Simulation summary

The band of the O-H stretch of hydrogen-bonded OH bonded to Si (mixed with the O-H stretch of weakly hydrogen-bonded OH bonded to Hf and Si; one mode per cell) at the reacting site after the step O-HfCl3* + Me2NNH2 → O-HfCl2(NHNMe2)* + HCl (earlier: HfCl4 binds at O-H and loses Cl as HCl) on α-cristobalite SiO2(101) surface with 4.9 single silanol groups per nm² (simulation cell of 1.6 nm²) was studied in r²SCAN+rVV10 (remark: not checked against measurements; the product may have lower forms), where its integrated IR absorption intensity per cell, polarised along the surface normal equals 95 km/mol.